Calculated properties

- In2Ga4AlP7 (Imm2, No. 44), +1% uniaxial strain parallel to [100]: HISS computed minimum vertical band gap 2.245 eV
- ordered Al0.8Ga0.2N (Immm, No. 71), biaxially strained by -3.6% in the (001) plane: r²SCAN+D4 lowest zone-centre optic mode frequency (negative when imaginary) 184.0 cm-1, one-third of the trace of the high-frequency dielectric tensor 4.953, orientationally averaged refractive index in the long-wavelength limit 2.225